We ran rev-vdW-DF2//r²SCAN+rVV10 on the reaction Al(NH2)* + F* + NH3(g) → Al(NH2)2* + HF(g) at a top Al atom (originally bonded to 3 O and 3 F) on fluorinated (0001)-oriented alpha-phase Al2O3, fluorine areal density 15.3×10¹⁴ cm⁻² (A = 1.37 nm² per surface cell) (remark: not checked against measurements; a state may be metastable) and found that its reaction energy of the ligand's uptake is 0.88 eV.
We ran hybrid DFT (HSE06) on an O atom (bonded to 2 Si at 1.60 to 1.61 Å with an angle of 162°; 4.4 Å from the defect's centre; 1.8 Å into the amorphous SiO2 from the interface) at a Si dangling bond (backed by three Si, a centre of the Pb family) (charge +1; 1.5 Å into the Si from the interface) in a stack of Si(111) with an overlayer of SiO2 (model 2) (remark: one small model of the interface) and found that its intrinsic-atomic-orbital (IAO) charge of O (ground state) is -0.91 e.
We ran DD-PBE0 on HSE06 geometries on Sc on Ge's site in rutile GeO2 (P42/mnm) (charge 0, spin 1/2, about Cs symmetry, nucleus: Ge with 6 O at 1.83 to 1.97 Å, 1.97 Å from the atom with the most spin) and found that its quadrupole coupling eQVzz/h of ⁷³Ge is 17.6 MHz and its net spin on the atom (in its Voronoi cell) is -0.008 electrons.
When Si on Ga's site next to a vacancy of P in zinc-blende GaP (F-43m) (charge -1, spin 1/2, about C1 symmetry) is calculated with r²SCAN on HSE06 geometries (remark: a lower, rearranged state exists), the net spin on all the Ga atoms is 0.57 electrons, the net spin on all the P atoms is 0.38 electrons and the net spin on all the Si atoms is 0.05 electrons.
When the reaction As-As + H2 → As-H + H-As of one molecule with one As-As bond in a-As2Se3 (at a single 2.54 Å bond chosen to give a low transition state, with the attacked As bonded to 2 Se and 1 As and the departing As bonded to 2 Se and 1 As at 84° and 99° to the bond) is calculated with r²SCAN on r²SCAN+rVV10 geometries (remark: not checked against measurements; a learned potential made the glass), the energy of the molecule beside the bond before it reacts (relative to the free gas and the empty glass) is 0.06 eV.
We ran DFT (PBEsol) on the band of the rock of CH3 bonded to Si (the highest in wavenumber of 3 such; 3 modes per cell) at the reacting site before the step O-SiMe3* + MgCp2 → O-Mg(C5H5)* + Si(C5H5)Me3 (earlier: SiMe3(NMe2) binds at O-H and loses NMe2 as HNMe2) on α-cristobalite SiO2(101) slab bearing 4.9 single silanols (≡Si-OH) per square nanometer of surface (A_cell = 1.6 nm²) (remark: not checked against measurements; rough, from few k-points) and found that its infrared intensity (per cell, summed over both in-plane directions) is 370 km/mol.
When a free-standing 1.09 nm diameter [100] nanowire of Pt2Si (I4/mmm) (24 atoms per repeat, as Pt16Si8) is calculated with RPBE on rescaled r²SCAN geometries (remark: this method missed its lab check on elements' work functions), the work function is 4.95 eV.
We ran HISS + one-dimensional multiphonon theory with HSE06 coupling on arsenic incorporated on the nitrogen sublattice paired with arsenic incorporated on the nitrogen sublattice in hexagonal GaN (net magnetization 0 μB (q = +2), 1 μB (q = +1)) (remark: depends on where the coupling is taken; such values missed their lab check badly, and real capture can be far faster) and found that its direct multiphonon capture cross-section at 300 K (hole capture at charge +1) is 2.5e-17 cm².
We ran DFT (r2SCAN) on (111) cleavage through a layer of substitutional S on Si sites in CoSi2 (Fm-3m, cubic) (fluorite prototype, 2.05 S/nm² or 1 per 4 primitive cells in the plane, uncharged cell, cleavage between planes with d = 1.53 Å, Si outermost on both fracture surfaces) and found that its traction (at a rigid opening of 2.2 Å) is 1.61 GPa.
We ran DFT (r2SCAN) on titanium diffusing by the vacancy mechanism in NbN (P-6m2, hexagonal) (Nb-site substitutional–vacancy pair, vacancy also on the Nb site) (remark: not checked against measurements) and found that its solute-vacancy binding energy (positive if they attract) is 0.19 eV.
When one impact of a neutral 25 eV Ar atom on β-Si3N4(0001) with 6.0 NH2 and 6.0 NH per nm², after 4.0 exchanges per nm² of NH2 for F (incident along the normal, aimed at a point 0.1 Å from the highest Si atom, on a line that passes 0.54 Å from H 0.8 Å above the top and 0.95 Å from N at the top, slab at 0 K) is calculated with r²SCAN molecular dynamics (remark: one trajectory, not a mean), the greatest depth of the Ar (below the host's highest atom, negative above it) is 0.14 Å, the closest approach of the projectile to any F atom is 2.24 Å, the closest approach of the projectile to any H atom is 1.48 Å, the closest approach of the projectile to any N atom is 1.94 Å and the closest approach of the projectile to any Si atom is 1.89 Å.
We ran HISS on N on O's site near the interface of amorphous HfO2 on amorphous InGaZn4O7 (0.8 Å into the amorphous InGaZn4O7 from interface 2, at a site bonded to 1 Hf + 1 In + 2 Zn, Fermi level at the VBM of amorphous InGaZn4O7, against N2 molecules and O2 molecules) (remark: one site in one model; includes a wider rearrangement of the stack; not checked against measurements) and found that its formation energy (charge +5) is -7.84 eV and its formation energy (charge +1) is 2.11 eV.
When the aqueous cleavage of the Si-O bond of Si(OH)F2-OSiH3 (a cluster model of SiO2) by OH⁻ (4 further explicit waters, etchant at 1 mol/L, associative path) is calculated with ωB97M-V/SMD//B3LYP-D4 (remark: this method missed its lab check), the electronic energy of the reactant complex relative to the separated reactants is -105.1 kJ/mol, the electronic energy of the first transition state relative to the separated reactants (Si-O forms and H transfer) is -51.8 kJ/mol, the electronic energy of the first intermediate relative to the separated reactants (adduct) is -58.8 kJ/mol, the electronic energy of the second transition state relative to the separated reactants (2 H transfers) is -53.7 kJ/mol, the electronic energy of the second intermediate relative to the separated reactants (adduct) is -139.7 kJ/mol and the electronic energy of the third transition state relative to the separated reactants (Si-O breaks) is -70.8 kJ/mol.
When rhodium incorporated on the silicon sublattice in 4H-SiC (P63mc, hexagonal) (4H polytype, charge -2, spin 3/2, on the hexagonal site of Si, about C3v symmetry, nucleus: C with 3 Si at 1.82 Å and 1 Rh at 2.07 Å, 2.07 Å from the atom with the most spin, mean of 3 alike) is calculated with r²SCAN on HSE06 geometries (remark: in a test radical the isotropic part was over 25% off the all-electron value), the isotropic ¹³C hyperfine coupling a is 6.88 MHz and the axial ¹³C hyperfine coupling b (A∥ = a + 2b) is 4.51 MHz.
When a Zn atom (bonded to 4 O; to 5 O without the defect; 3.64 Å from the defect) at interstitial H (charge -1; as H on metal; nearest metals Zn at 1.7 Å, Zn at 1.8 Å, Zn at 1.9 Å, Ga at 3.5 Å and In at 3.5 Å) in amorphous In-Ga-Zn oxide (In:Ga:Zn = 2:1:3) is calculated with DFT (r2SCAN) (remark: not checked against measurements; a learned potential made the glass; usually not the lowest form at this charge; includes a lasting rearrangement of the glass; without the cell's charged background, about 0.2 eV higher per unit of positive charge; with the core hole its sign may differ), the initial-state Zn 1s binding-energy shift (relative to its element's mean in the defect-free film) is 0.01 eV and the initial-state Zn 1s binding-energy shift (relative to the same atom without the defect) is 0.10 eV.
When the band of the scissor of SiH2 bonded to C and Cl (one mode per cell) at the reacting site after the step SiH2Cl2(g) → SiH2Cl* + Cl* (at the two atoms of one dimer (bare Si and bare C)) on Si(001)-(2×1) surface terminated with hydrogen except at the reaction site (A_cell = 2.4 nm²) is calculated with r²SCAN+rVV10 (remark: not checked against measurements; the product may have lower forms), the infrared intensity (per cell, field normal to the surface) is 3.9 km/mol.
We ran PBEsol ΔSCF on r²SCAN+rVV10 geometries on a C atom (in C2H5; bonded to 2 H and C, and to Ti of the surface) of the adsorbed product of the step GaEt3 → GaEt2* + Et* on clean TiN(100) surface (adsorbed at an areal density of 0.86/nm²) (remark: its lab check passed, but had no case like this; the product may have lower forms) and found that its core-level C 1s binding energy (from the Fermi level, calibrated to one measured line) is 283.31 eV.
When a native tellurium interstitial in cubic CdTe (net magnetization 1 μB (q = +1), 0 μB (q = 0)) is calculated with hybrid DFT (HSE06) (remark: such energies were too low in their lab check), the vertical emission energy if radiative (electron capture at charge +1) is 0.89 eV, the vertical photoionization energy (electron release from charge 0) is 1.43 eV, the vertical emission energy if radiative (hole capture at charge 0) is 0.08 eV and the vertical photoionization energy (hole release from charge +1) is 0.62 eV.
We ran DFT (r2SCAN) on an O atom (bonded to 2 In and 1 Ga; 2.73 Å from the defect) at interstitial H (charge -1; as a hydroxyl; nearest metals Ga at 2.4 Å, In at 2.7 Å, In at 2.8 Å, Ga at 3.0 Å and Ga at 3.1 Å) in amorphous In-Ga oxide (In:Ga = 1:1) (remark: such values missed their lab check; a learned potential made the glass; it may ionize in a larger cell; metals trap two of the electrons, and in HSE06 such forms are almost never as stable as charge +1) and found that its quadrupole coupling C_Q of ¹⁷O is 5.58 MHz and its field-gradient asymmetry η is 0.09.
We ran rev-vdW-DF2 on an adlayer of SiF on Si/Ti-terminated Ti5Si3(0001) (1.44 nm² cell) (remark: not checked against measurements) and found that its mean formation energy per adsorbate (9.7 per nm², against HF(g), SiH4(g) and H2(g)) is -1.54 eV, its mean formation energy per adsorbate (12.5 per nm², against HF(g), SiH4(g) and H2(g)) is -1.43 eV, its mean formation energy per adsorbate (13.2 per nm², against HF(g), SiH4(g) and H2(g)) is -1.40 eV and its mean formation energy per adsorbate (14.6 per nm², against HF(g), SiH4(g) and H2(g)) is -1.30 eV.
When Zn2SnO4 (P4122) with Al on 6.25% of the Zn sites (1.5×10²¹ cm⁻³) (periodic array of neutral dopants, site beside 6 O, at the undoped r2SCAN lattice, site symmetry 2, no spin-orbit coupling) is calculated with DFT (r2SCAN) (remark: not checked against measurements), the Fermi level above the conduction band edge (undoped host with as many electrons in rigid bands) is 1.380 eV and the density of states at the Fermi level (undoped host with as many electrons in rigid bands) is 2.2e+21 per eV per cm³.
We ran HSE06 on r²SCAN geometries on the recoil ejection of O from the surface of fluorinated bixbyite-phase Y2O3 (111) surface with 3.1 bridging F per nm² (O bonded to 4 Y atoms of the slab and 1.78 Å lower than the highest atom, initial velocity along the outward normal, 1.94 nm² supercell, T = 0 K) (remark: not checked against measurements) and found that its frozen-atom removal energy (to take neutral O far away with every atom frozen) is 9.45 eV.
We ran optB88-vdW//rev-vdW-DF2 on H2O adsorbed on Ru(10-15) precovered with 1.2 chd per nm² (1.69 nm² cell, chd: 1,3-cyclohexadiene) (remark: the same calculation in rev-vdW-DF2 missed its lab check on clean surfaces; the clean surface's cell may differ in width) and found that its change in adsorption energy from the clean surface (positive if weaker) is 0.17 eV.
When the reaction of the OH⁻ anion with Al(OH)2(H2O)–PH2 (model compound for AlP) that cleaves the Al–P linkage in water (1 M etchant, +3 explicit H2O, hydrolytic cleavage) is calculated with PBE0-D3(BJ)/SMD//B3LYP-D4 (remark: this method missed its lab check; the metal has fewer neighbors than in many solids, so may react far more easily than its film; the metal may hold too few waters; ωB97M-V's barriers on metals are below measured ones), the Gibbs energy barrier at 25 °C (largest rise from the reactants or any minimum reached first) is 35.2 kJ/mol and the log10 of the Eyring rate per bond in s⁻¹ (25 °C, 1 mol/L of etchant) is 6.6.